DFT results

ZnAg2GeSSe3 in Cm; HSE06; mean distance from the Zn site to its 4 nearest neighbours: 2.473 Å
Zn2SeTe in Cm; r2SCAN; mean distance from the Zn site to its 4 nearest neighbours: 2.556 Å
Zn3Sr2BaO6 in C2; HSE06; mean distance from the Zn site to its 4 nearest neighbours: 1.974 Å